Computed values

ferroelectric orthorhombic ZrO2, substitutional Sn impurity at the Zr site (Sn_Zr) by DD-RSH-CAM => minimum Sn–O interatomic distance in charge state 0 2.01 angstrom, displacement of Sn from the lattice site in charge state 0 0.12 angstrom, minimum Sn–O interatomic distance in charge state -2 2.18 angstrom, displacement of Sn from the lattice site in charge state -2 0.16 angstrom
free-standing θ-Al2O3(001) slab (C2/m) with 6 cation layers, (2×1) cell, 2 × (O replaced by 2 F) on each face per 34 Å² cell, indexed on a 11.8 × 2.9 × 5.6 Å cell by PBEsol on r²SCAN+rVV10 geometries (remark: not checked against measurements) => surface reaction energy for HF on the bare film, per O swapped for 2 F with H2O eliminated (negative if downhill) -2.728 eV